{"formula": "orthorhombic Sr₂PtAg", "sg": "No. 38", "xc": "r2SCAN", "theoretical Eg^SOC [eV]": 0.00}
{"formula": "hexagonal vanadium(II) sulfide (VS)", "sg": "No. 194", "xc": "r2SCAN", "mean Bader charge on vanadium atoms [e]": 1.30, "mean Bader charge on sulfur atoms [e]": -1.30}
{"formula": "CaRuSn4", "sg": "I4/mcm", "xc": "r2SCAN", "CIELAB lightness": 74, "colour parameter a*": 8, "b* coordinate in CIELAB colour space": 2, "C*ab": 9}
{"formula": "tetragonal Ca₃YIn₄", "sg": "No. 123", "xc": "r2SCAN", "optical dielectric constant (real part, 633 nm)": -4.9, "imaginary part of the dielectric function at 633 nm": 21}